DFT results

Formula & Symmetry & Method & Result & lab value \\
\hline
Ag2USb2S6 & C2/m & DFT-r2SCAN & electron effective mass along [010] 7.8 m0; electron effective mass at 2° from the a axis 8.9 m0; electron effective mass at 2° from the normal to the ab plane 37 m0 & - \\
HfSc$_{3}$Zn$_{8}$ & P3m1, #156 & DFT-r2SCAN & electronic DOS at the Fermi energy 0.59 per eV per atom & - \\
CuIn$_{3}$Zr$_{5}$ & P$\bar{6}$2m, #189 & DFT-r2SCAN & K$_{0}$ 105 GPa & - \\
C$_{13}$H$_{12}$F$_{3}$IN$_{2}$ & P$\bar{1}$, #2 & r²SCAN+rVV10 & electron effective mass 11.00 m0 & - \\
PbPdBr5 & C2/c & r²SCAN+rVV10 & electric field gradient V$_{zz}$ at Pb 19.6 ×10²¹ V/m²; Pb quadrupolar asymmetry parameter η$_{Q}$ 0.52 & - \\
Br$_{5}$NaPt & C2/c, #15 & r²SCAN+rVV10 & distance to the convex hull 64 meV per atom; crystal binding energy relative to isolated atoms 2.79 eV atom⁻¹; crystallographic density D$_{x}$ 5.29 g/cm³; formation energy per atom including spin-orbit coupling -0.698 eV atom⁻¹ & - \\
In$_{3}$Mg$_{3}$Zr$_{2}$ & Pmmm, #47 & DFT-r2SCAN & average imaginary part of the interband relative permittivity (800–2500 nm) 18 & - \\
strontium molybdenum trioxide & P2$_{1}$/m, #11 & r²SCAN+U & E$_{f}$ -2.63 eV atom⁻¹ & SrMoO3 (Pm-3m): formation enthalpy = -306 kcal/mol (298 K) \\
TaNbPtAu & P4mm & DFT-r2SCAN & average net Bader charge per Ta atom 1.06 e; average net Bader charge per Nb atom 0.92 e; average net Bader charge per Pt atom -1.11 e; average net Bader charge per Au atom -0.87 e & - \\
Cu6OF11 & P1 & DFT-r2SCAN & O magnetic moment 0.39 μ_B & - \\
Mg3TiCo2 & Fd-3m & DFT-r2SCAN & E$_{f}$ -0.04 eV atom⁻¹ & - \\
BrFHRb & Cm, #8 & DFT-HSE06 & theoretical minimum vertical gap between the valence and conduction bands 5.89 eV; theoretical electronic band gap E$_{g}$ with SOC included 5.77 eV; theoretical lowest direct bandgap including spin-orbit interaction 5.77 eV & - \\
Al$_{3}$LaNi & I4mm, #107 & DFT-r2SCAN & electronic DOS at the Fermi energy 0.52 per eV per atom & - \\
Se$_{2}$Te$_{3}$Y$_{6}$ & R$\bar{3}$m, #166 & r²SCAN+rVV10 & total magnetic moment per atom 0.03 Bohr magnetons per atom & - \\
CsO$_{6}$SbTe & Imma, #74 & r²SCAN + SOC & valence-band spin splitting 0.00 meV; spin-splitting parameter α of the valence band 0.00 eV Å; conduction-band spin splitting 0.00 meV; CB spin-splitting coefficient α 0.00 eV Å & - \\
CaMg$_{9}$Rh$_{2}$ & I4$_{1}$/amd, #141 & DFT-r2SCAN & electronic DOS at the Fermi energy 0.42 per eV per atom & - \\
SrRuF5 & C2/c & DFT-r2SCAN & 4d-projected electron count per Ru site in the occupied bands 6.0; mean energy of the filled ruthenium 4d states measured from the valence band edge -2.48 eV; 2p-projected electron count per F site in the occupied bands 5.6; mean energy of the filled fluorine 2p states measured from the valence band edge -5.50 eV & - \\
GeSe$_{4}$Sr$_{3}$ & Pmn2$_{1}$, #31 & r²SCAN+rVV10 & theoretical minimum vertical gap between the valence and conduction bands 2.15 eV & - \\
dicesium chromium tetrachloride & Cmce, #64 & r²SCAN+U+rVV10 & total magnetic moment per atom 0.57 Bohr magnetons per atom & - \\
C9H3N3 & C2/c & r²SCAN + SOC & valence-band spin splitting 0.00 meV; spin-splitting parameter α of the valence band 0.00 eV Å; conduction-band spin splitting 0.00 meV; CB spin-splitting coefficient α 0.00 eV Å & - \\
BaPtS$_{3}$ & P6$_{3}$/mmc, #194 & DFT-r2SCAN & electric field gradient V$_{zz}$ at Ba 14.6 ×10²¹ V/m²; Ba quadrupolar asymmetry parameter η$_{Q}$ 0.00; magnitude of the Ba quadrupole coupling constant 83.1 MHz; Ba NQR frequency ν$_{NQR}$ (highest line) 41.5 MHz; electric field gradient V$_{zz}$ at S -16.8 ×10²¹ V/m²; S quadrupolar asymmetry parameter η$_{Q}$ 0.04 & - \\
In$_{11}$O$_{24}$Sb$_{3}$ & P1, #1 & DFT-r2SCAN & K$_{0}$ 174 GPa & - \\
Ba$_{3}$Cu$_{2}$ & P$\bar{3}$m1, #164 & DFT-r2SCAN & spectral reflectance R(λ) at 450 nm 41 %; spectral reflectance R(λ) at 550 nm 24 %; spectral reflectance R(λ) at 633 nm 46 %; spectral reflectance R(λ) at 650 nm 49 % & - \\
lepidocrocite (iron(III) oxyhydroxide) & Cmcm, #63 & r²SCAN+U & maximum spin moment within an atomic sphere 3.96 μ_B & FeO2H (α (goethite), Pnma): ordered moment = 4 μB (for Fe) \\